ZrPtAg (space group I4mm), on the lattice of TiPtAg | HISS (remark: without LO-TO splitting) | highest zone-center phonon: 246 cm-1
ordered Hg0.4Zn0.6Se0.4Te0.6 (space group R3m) | r2SCAN (remark: without LO-TO splitting) | highest zone-center phonon: 225 cm-1
ScTi5 (space group P-62m), on the lattice of ScZr5 | PET-OMAD-S (machine-learned potential) (remark: without LO-TO splitting) | highest zone-center phonon: 191 cm-1
ordered HgS0.25Se0.25Te0.5 (space group P-42m) | r2SCAN (remark: without LO-TO splitting) | highest zone-center phonon: 220 cm-1
TaW3CN3 (space group P3m1) | PBEsol (remark: without LO-TO splitting) | highest zone-center phonon: 793 cm-1
wolframite-type NbGaO4 | PBEsol (remark: without LO-TO splitting) | highest zone-center phonon: 808 cm-1
Cr3N (space group P6_322), -1.5% biaxial strain in the (0001) plane | PET-OMat-S (machine-learned potential) (remark: without LO-TO splitting) | highest zone-center phonon: 666 cm-1
β-HfBaP2O8, -1.5% biaxial strain in the (0001) plane | PBEsol (remark: without LO-TO splitting) | highest zone-center phonon: 1202 cm-1